DFT results

When tetragonal InScN2 in No. 123 is calculated with DFT (PBEsol) (remark: doubtful), the lowest zone-centre optic mode frequency (negative when imaginary) is 150.4 1/cm.